{"compound": "WIrCo2", "space_group": "Cmcm", "system": "+1.6% equibiaxial strain in (010), other strain components zero", "method": "DFT-r2SCAN", "density of states within about 0.2 eV of the Fermi energy [states/eV per atom]": 0.479, "spin polarization near the Fermi level [%]": 15.46, "highest spin moment of any atom [Bohr magnetons]": 1.067}
{"compound": "silver oxide", "space_group": "R-3m", "method": "rev-vdW-DF2", "density of states within about 0.2 eV of the Fermi energy [states/eV per atom]": 0.729}
{"compound": "ordered Mg0.25Hg0.75S0.25Te0.75", "space_group": "Pmm2", "method": "DFT (LDA)", "density of states within about 0.2 eV of the Fermi energy [states/eV per atom]": 0.022}
{"compound": "B2 NiTi", "space_group": "Pm-3m", "system": "at 8 GPa", "method": "DFT (LDA)", "density of states within about 0.2 eV of the Fermi energy [states/eV per atom]": 1.351, "Fermi-surface average of vF [10⁵ m/s]": 3.521}